DFT results

Si(100)-(2×1):H, one H per surface dimer atom, reaction Si-H* + RuCp2 → Si-Ru(C5H5)* + CpH (ligand exchange on a hydrogen-ended surface), A = 1.18 nm² per surface cell | HSE06-D3(BJ)//r2SCAN+rVV10 (remark: not checked against measurements) | binding energy before reaction (negative if bound): -0.68 eV | reaction energy from separated reactants to separated products: 1.34 eV
amorphous SiO2 surface with an OH density of 4.1 nm⁻², etch step (*O)2SiF2 + HF(g) → (*O)SiF3 + *OH (HF breaking the Si-O back bond), Si site with initial d(Si–F) = 1.58, 1.58 Å and d(Si–O) = 1.59, 1.61 Å, 1.45 nm² supercell | ωB97M-V//r2SCAN+rVV10 (remark: not checked against measurements; one patch of a glass that a learned potential made; one site of one small amorphous model; the surface is metastable, as it has a lower form) | initial-state adsorption energy E_ads (negative values indicate binding): -0.31 eV | energy change from the separated reactants to the product: -0.29 eV | ΔE (separated reactants → product, best site): -0.51 eV
hydrogen-passivated (2×1) reconstruction of the germanium (001) surface, outside the reaction site, reaction C2H4(g) → C2H4* (addition to dangling bonds; one C atom bonds to each site) at the two atoms of one dimer (bare Ge and bare Ge), A = 2.56 nm² per surface cell | r2SCAN+rVV10 (remark: not checked against measurements) | binding energy before reaction (negative if bound): -0.67 eV | energy change on going from the separated reactants to the product: -1.55 eV
H-covered Si(001)-2×1, reaction SiH3CH3(g) + H* → SiH2CH3* + H2(g) (exchange with a surface group; the two bonds swap partners) at a surface Ge atom next to Ge, 2.36 nm² cell | r2SCAN+rVV10 (remark: not checked against measurements) | initial-state adsorption energy ΔE_ads (negative if energetically favourable): -0.25 eV | reaction energy from separated reactants to separated products: -0.33 eV | net energy change for adsorption plus surface reaction, starting from separated reactants and excluding product desorption: -0.35 eV | desorption energy of the gas-phase product: 0.02 eV
otherwise H-covered 4H-SiC(11-20), reaction C3H8(g) → CH(CH3)2* + H* (dissociative adsorption; CH(CH3)2 goes to the Si atom and H to the C atom) at two bonded surface atoms (bare Si and bare C), 1.07 nm² cell | ωB97M-V//r2SCAN+rVV10 (remark: not checked against measurements) | binding energy before reaction (negative if bound): -0.49 eV | energy change on going from the separated reactants to the product: -2.56 eV
a-Si3N4 with 4.3 NH2/nm² and 4.3 NH/nm², etch step (*N)2SiF2 + HF(g) → (*N)SiF3 + *NH (HF breaking the Si-N back bond, with a neighbouring group of the surface as the proton's relay; once the site has reacted with 1 HF; the site also has a dative bond to *NH), at the Si that starts bonded to F at 1.64, F at 1.68, N at 1.86, N at 1.96 and N at 1.97 Å, whose 1.86 Å bond breaks, 1.16 nm² cell | HSE06-D3(BJ)//r2SCAN+rVV10 (remark: not checked against measurements; one patch of a glass that a learned potential made; one site of one small amorphous model; the surface is metastable, as it has a lower form) | binding energy of the reactant to the surface (negative if bound): -0.85 eV | reaction energy ΔE at the best site identified (product minus isolated reactants): -4.03 eV
bare WC(0001), ending in W, etch step SF6(g) → 3 F (each on 1 W) + SF3 (near the surface, with no covalent bond to it), where the SF3 is held as a cation (SF6 breaking its S-F bond), surface area of 0.88 nm² per cell | RPBE//r2SCAN+rVV10 (remark: not checked against measurements) | initial-state adsorption energy E_ads (negative values indicate binding): 0.17 eV | energy change from the separated reactants to the product: -3.20 eV
bare m-HfO2(-111) surface, etch step PF3(g) → F (on 1 Hf) + PF2 (on 2 Hf and 1 O) (PF3 breaking its P-F bond), surface area of 1.31 nm² per cell | r2SCAN+rVV10 (remark: not checked against measurements; the path starts from an adduct) | initial-state adsorption energy E_ads (negative values indicate binding): -1.49 eV
adsorbate-free MgO(100), ligand transfer O* + SF4 → O-SF3* + F*, which hands F to a top Mg atom (originally bonded to 5 O), surface area of 1.41 nm² per cell | r2SCAN+rVV10 (remark: not checked against measurements) | initial-state adsorption energy E_ads (negative values indicate binding): -1.45 eV | energy change from the separated reactants to the product: -0.95 eV | ΔE (separated reactants → product, best site): -1.14 eV
bare Nb(110) facet, reaction MoCl5 → MoCl4* + Cl* (dissociative adsorption), A = 1.23 nm² per surface cell | r2SCAN+rVV10 (remark: not checked against measurements) | binding energy before reaction (negative if bound): -8.90 eV | ΔE_rxn from the separated reactants to the product, at the most favourable site found: -10.1 eV